DFT results

At the DFT (PBEsol) level, Ti-site vanadium in HfZrTi₂Si₈ [Cm, No. 8] (1/4 substitution) shows a substitution energy E_sub of 1.0 eV.
According to optB86b-vdW, Al-site Ge (Ge_Al) in In₃AlN₄ [Pm, No. 6] (1/4 substitution) (remark: doubtful: it includes the strain energy of another functional's geometry) has a substitution energy E_sub of 2.9 eV.